Calculated properties

## interstitial F at the metastable form of the coincidence interface of Al3Sc(111) with N-terminated wurtzite AlN(000-1), one solute atom per 1.16 nm², matched at 4:13 surface cells, rotated by 13.9°, AlN strained by 3.2% and 3.2%
DFT-PBEsol results
remark: the same calculation in r2SCAN missed its lab check; an idealized interface, with no sites tried inside the AlN; the clean interface may be only metastable; the conductor would break within itself first; the fracture surfaces are metastable; includes a transfer of charge that parted faces wouldn't have
free-surface minus interface segregation energy per solute atom (Rice-Wang, negative = embrittling), with the solute on the AlN fracture surface: 1.83 eV

## Mo_Ni at the (101) twin boundary of MnP-type NiSi, one impurity atom per 1.01 nm²
RPBE results
remark: not checked against measurements; the fracture surfaces are metastable
Rice-Wang embrittlement energy per solute atom, signed negative for embrittlers and positive for cohesion enhancers, solute not redistributed after cleavage: -0.62 eV

## interstitial O at the (11-21) twin boundary in WC-type TaN, one solute atom per 0.66 nm²
DFT-r2SCAN results
remark: not checked against measurements; the host has moments that may be an artifact
Rice-Wang embrittlement energy per solute atom, signed negative for embrittlers and positive for cohesion enhancers, solute at its lowest-energy site on either fracture surface: -4.35 eV
change in ideal work of separation per area, solute in its most stable free-surface site on either side: -1.06 J m⁻²
ΔE_seg,surf vs interstitial site in bulk TaN, most stable site on either fracture surface, negative if bound: -5.59 eV

## N segregated to the coincidence interface between Cu(111) and Mo(110), areal solute density 1/1.11 nm⁻², commensurate 10:8 surface cells, θ = 5.3°, ε(Mo) = 0.3%, -1.7%
DFT-PBEsol results
remark: the same calculation in r2SCAN missed its lab check; an idealized interface, with no sites tried inside the Mo; the conductor would break within itself first
Rice-Wang change in work of separation per solute atom, solute on the Mo fracture surface (negative if embrittling): -1.39 eV

## grain-boundary N in fcc Cu (Σ19 symmetric tilt, (331) plane, [1-10] axis), one impurity atom per 1.11 nm²
RPBE results
remark: only its sign in r2SCAN was checked against measurements
Rice-Wang embrittlement energy per solute atom, signed negative for embrittlers and positive for cohesion enhancers, solute not redistributed after cleavage: -0.39 eV

## S substituting for Ni at the coincidence interface of Si-terminated NiSi2(111) with O-terminated α-quartz SiO2(0001), Γ = 1/0.88 atoms/nm², 7:4 interface supercell, twisted by 19.1°, SiO2 lattice strained 2.4% and 2.4%
DFT-PBEsol results
remark: the same calculation in r2SCAN missed its lab check; an idealized interface, with no sites tried inside the SiO2; the partner has distorted; may depend strongly on the coverage; the conductor would break within itself first; the bare oxygen-rich face may have a lower form
free-surface minus interface segregation energy per solute atom (Rice-Wang, negative = embrittling), with the solute on the NiSi2 fracture surface: -0.70 eV

## O at the Σ3 (112)[1-10] symmetric tilt grain boundary of bcc Ta, one impurity atom per 0.80 nm²
DFT-PBEsol results
remark: only its sign in r2SCAN was checked against measurements
Rice-Wang embrittlement energy per solute atom, signed negative for embrittlers and positive for cohesion enhancers, solute not redistributed after cleavage: -0.76 eV

## Mn substituting for Mo at the coincidence interface of tetragonal MoSi2(110) with β-Si3N4(0001), one solute atom per 0.53 nm², matched at 3:1 surface cells, rotated by 29.9°, Si3N4 strained by 3.1% and 2.8%
DFT-PBEsol results
remark: the same calculation in r2SCAN missed its lab check; an idealized interface, with no sites tried inside the Si3N4; the fracture surfaces are metastable
free-surface minus interface segregation energy per solute atom (Rice-Wang, negative = embrittling), with the solute on the MoSi2 fracture surface: 0.96 eV

## Sc at the Σ7 (321)[-111] symmetric tilt grain boundary in bcc Mo, one impurity atom per 0.93 nm²
DFT-r2SCAN results
remark: only its sign was checked against measurements
Rice-Wang embrittlement energy per solute atom, signed negative for embrittlers and positive for cohesion enhancers, solute not redistributed after cleavage: -0.26 eV
change in the Griffith work of interfacial separation due to the solute (solute left at the site where cleavage finds it): -0.04 J m⁻²

## Mg at the Σ5 symmetric tilt grain boundary on the (210) plane with [001] tilt axis in fcc Al, one impurity atom per 0.89 nm²
DFT-r2SCAN results
remark: only its sign was checked against measurements
Rice-Wang embrittlement energy per solute atom, signed negative for embrittlers and positive for cohesion enhancers, solute at its lowest-energy site on either fracture surface: -0.01 eV
change in ideal work of separation per area, solute in its most stable free-surface site on either side: 0.00 J m⁻²

## Ru at the coincidence interface between Rh(111) and bcc Ta(110), areal solute density 1/0.75 nm⁻², commensurate 6:5 surface cells, θ = 19.5°, ε(Ta) = -0.4%, -2.4%
DFT-r2SCAN results
remark: this method missed its lab check; an idealized interface, with no sites tried inside the Ta; the host has moments that may be an artifact; the conductor would break within itself first
Rice-Wang change in work of separation per solute atom, solute on the Rh fracture surface (negative if embrittling): -0.17 eV
change in ideal work of separation per area, solute remaining on the Rh surface: -0.04 J m⁻²

## interfacial S at coincident W(001)/TiN(001), Γ = 1/0.80 atoms/nm², 8:9 interface supercell, twisted by 45°, TiN lattice strained -0.2% and -0.2%
RPBE results
remark: the same calculation in r2SCAN missed its lab check; an idealized interface, with no sites tried inside the TiN
Rice-Wang change in work of separation per solute atom, solute on the W fracture surface (negative if embrittling): -2.72 eV

## interstitial B at the coincidence interface of NiAl(110) with N-terminated wurtzite AlN(000-1), Γ = 1/0.93 atoms/nm², 8:11 interface supercell, twisted by 12.4°, AlN lattice strained 3.7% and -2.7%
RPBE results
remark: the same calculation in r2SCAN missed its lab check; an idealized interface, with no sites tried inside the AlN; the fracture surfaces are metastable; the conductor would break within itself first; includes a transfer of charge that parted faces wouldn't have
free-surface minus interface segregation energy per solute atom (Rice-Wang, negative = embrittling), with the solute on the AlN fracture surface: -3.69 eV

## Ru on the Si site at the Σ11 (113)[1-10] symmetric tilt grain boundary in fluorite NiSi2, one impurity atom per 0.72 nm²
DFT-PBEsol results
remark: not checked against measurements; the cut leaves faces that lie above the crystal's plain ones
Rice-Wang embrittlement energy per solute atom, signed negative for embrittlers and positive for cohesion enhancers, solute not redistributed after cleavage: 1.88 eV

## palladium at the coincidence-lattice interface of ruthenium (0001) with the nitrogen-terminated (111) face of TiN, Γ = 1/1.01 atoms/nm², 16:13 interface supercell, twisted by 13.9°, TiN lattice strained 0.3% and 0.3%
RPBE results
remark: the same calculation in r2SCAN missed its lab check; an idealized interface, with no sites tried inside the TiN
free-surface minus interface segregation energy per solute atom (Rice-Wang, negative = embrittling), with the solute on the TiN fracture surface: 0.68 eV

## interfacial N in the Rh(111)/Si3N4(0001) coincidence interface (beta polymorph of Si3N4), Γ = 1/1.56 atoms/nm², 25:3 interface supercell, twisted by 30°, Si3N4 lattice strained 2% and 2%
DFT-r2SCAN results
remark: this method missed its lab check; an idealized interface, with no sites tried inside the Si3N4; the host has moments that may be an artifact; the fracture surfaces are metastable; includes a transfer of charge that parted faces wouldn't have
free-surface minus interface segregation energy per solute atom (Rice-Wang, negative = embrittling), with the solute on the Si3N4 fracture surface: 0.87 eV
W_sep(segregated) − W_sep(clean) per unit area, solute on the Si3N4 fracture surface: 0.09 J m⁻²